{"formula": "chalcopyrite CdSiAs2", "sg": "I-42d", "xc": "r²SCAN", "hole effective mass (harmonic mean over directions) [m_e]": 0.160}
{"formula": "monoclinic MgCdZn2O4", "sg": "P2/m", "case": "neutral Cd antisite on the Mg site, 32-atom supercell", "xc": "HISS", "theoretical largest energy gap near the Fermi level [eV]": 3.100, "theoretical highest occupied to lowest unoccupied eigenvalue gap [eV]": 3.100}
{"formula": "TiIrCoSi", "sg": "F-43m", "xc": "DFT-LDA", "remark": "not the ground state", "average DOS within approximately ±0.2 eV of the Fermi level [states/eV per atom]": 0.648, "average Fermi velocity [10⁵ m/s]": 1.559, "near-EF spin polarization [%]": -24.95, "maximum local spin moment [Bohr magnetons]": 1.325}
{"formula": "Cu2HgSnTe4", "sg": "I-42m", "case": "Ge substituting for Te, 1 in 16", "xc": "r²SCAN", "remark": "doubtful: the k-mesh, or the interpolation on it, may be too coarse", "a-axis length [angstrom]": 6.205, "c lattice constant [angstrom]": 12.39}
{"formula": "monoclinic FrK2AgAu2Bi2", "sg": "C2/m", "xc": "r²SCAN", "remark": "doubtful", "hole effective mass (harmonic mean over directions) [m_e]": 0.354}
{"formula": "cubic Ti6CSb2 (1 1 1)", "sg": "Fm-3m", "case": "9.6 Å thin film", "xc": "DFT-LDA", "remark": "doubtful: it includes the strain energy of another functional's geometry", "surface formation energy [J/m^2]": 1.7}
{"formula": "monoclinic W3ReS2Se6", "sg": "Pm", "case": "vanadium dopant on a W site (site 2 of 3), substituted fraction x = 1/6", "xc": "r2SCAN+D3(BJ)", "a-axis length [angstrom]": 5.646, "lattice parameter b [angstrom]": 3.269, "c lattice constant [angstrom]": 12.58, "⟨dNN⟩ (dopant site, 6-fold coordination) [angstrom]": 2.426, "lattice volume change on a per-atom basis [%]": -2.096}
{"formula": "rhombohedral NiI3", "sg": "R-3", "case": "ultrathin sheet, 2-layer stack", "xc": "HSE06+D3(BJ)", "net magnetization [μ_B/atom]": 0.2}